| formula | case | method | remark | height of the Fermi level above the conduction band bottom in the undoped crystal with the same free-electron density and a uniform neutralising background [eV] |
|---|---|---|---|---|
| AlP (space group F-43m) doped with 7.6×10²⁰ cm⁻³ Te occupying 3.12% of the P sublattice | periodic array of neutral dopants, at the undoped r2SCAN lattice, no spin-orbit coupling | TASK on r2SCAN geometries | not checked against measurements | 0.376 |
| 2H-MoS2 (space group P63/mmc) with Re replacing 3.12% of the Mo atoms (5.8×10²⁰ cm⁻³) | bulk layered crystal, periodic array of neutral dopants, at the undoped r2SCAN+rVV10 lattice, no spin-orbit coupling | r2SCAN on r2SCAN+rVV10 geometries | not checked against measurements; the sampled k-points may miss some valleys | 0.092 |